Computed values

Task: estimate the r2SCAN+U+rVV10 result for Bi₂CuCoO₆ in #14.
Answer: computed band gap 0.78 eV

Task: estimate the G0W0 with spin-orbit coupling result for Hg₂CdSeS₂ in #36.
Answer: computed band gap 0.68 eV

Task: estimate the HSE06 result for LiBa₃Sc₂InAs₂O₅ in #119.
Answer: computed band gap 1.87 eV

Q: What does HSEsol give for Rh2WO6 in P42/mnm?
A: The computed band gap is 1.15 eV.

Task: estimate the HSE06 result for Ag₂CrCO₂F₆ in #2.
Answer: computed band gap 1.81 eV

Q: What does HSE06 give for BeB2C2 in Cc?
A: The computed band gap is 2.20 eV.

Q: What does r2SCAN give for Zn₃TeO₆ in #15?
A: The computed band gap is 1.96 eV.

Task: estimate the r2SCAN result for CuHf2O5 in P21.
Answer: computed band gap 1.12 eV

Task: estimate the r2SCAN result for Sc₂Mo₃Mn₄Al₃C₆ in #189.
Answer: computed band gap 0.00 eV

Task: estimate the r2SCAN+rVV10 result for SrGa₂Se₄ in #97.
Answer: computed band gap 2.17 eV

Task: estimate the PBEsol result for Co₈Sn in #139.
Answer: computed band gap 0.00 eV

Task: estimate the HSE06 result for NaScGeS4 in Pnma.
Answer: computed band gap 2.52 eV

Q: What does r2SCAN give for Gd2Zn2O5 in Pnma?
A: The computed band gap is 2.39 eV.

Task: estimate the r2SCAN+D4 result for C14H6N6Se in P1.
Answer: computed band gap 0.78 eV

Task: estimate the HSE06 result for Ge₃N₄ in #166.
Answer: computed band gap 3.68 eV

Task: estimate the HSE06+D3 result for Tl2In2Se3 in P-62m.
Answer: computed band gap 0.19 eV